- Cr5MnRh6 in Cmmm, (010) surface, 16.9 Å film: r2SCAN (remark: not the ground state; doubtful: it includes the strain energy of another functional's geometry) surface energy 2.34 J/m2
- In2GaAl2Sb5 in I-4m2, (100) surface, 6.7 Å film: PET-OMAD-S+D3(BJ) (machine-learned potential) surface energy 0.76 J/m2
- Rb2MgCl2Br2 in I4/mmm, (100) surface, 7.5 Å film: vdW-DF-cx (remark: doubtful: it includes the strain energy of another functional's geometry) surface energy 0.37 J/m2
- La2AgF8 in C2/m, (010) surface, 11.3 Å film: r2SCAN+SOC (remark: doubtful: it includes the strain energy of another functional's geometry) surface energy 0.46 J/m2
- (11-20)-oriented ZrNbCAs surface in P-3m1, film thickness 6.7 Å: HSE06 (remark: doubtful: it includes the strain energy of another functional's geometry) surface energy 2.37 J/m2
- TiPtAu in I4mm, (110) surface, 11.8 Å film: HISS+SOC (remark: doubtful: it includes the strain energy of another functional's geometry) surface energy 1.71 J/m2
- (110)-oriented BaAgAsTe3 surface in P21/m, film thickness 7.8 Å: r2SCAN+SOC (remark: doubtful: it includes the strain energy of another functional's geometry) surface energy 0.26 J/m2
- BaPd2Ge in P63/mmc, (11-20) surface, 6.6 Å film: PBEsol surface energy 0.93 J/m2
- CoCrAs2 in Pmn21, (100) surface, 3.5 Å film: SevenNet-0 (machine-learned potential) surface energy 0.81 J/m2
- (110)-oriented Tl2Cu2SnSe4 surface in Fmm2, film thickness 16.0 Å: r2SCAN (remark: doubtful: the cells may differ in a second way, such as a distortion that only some of them made, so their differences needn't come from the stated change) surface energy 0.16 J/m2
- (010)-oriented Au3AgSn2 surface in Cmcm, film thickness 7.6 Å: HSE06 (remark: doubtful: it includes the strain energy of another functional's geometry) surface energy 0.66 J/m2
- (010)-oriented Ag2SbF8 surface in C2/m, film thickness 7.7 Å: BEEF-vdW (remark: doubtful: it includes the strain energy of another functional's geometry) surface energy 0.15 J/m2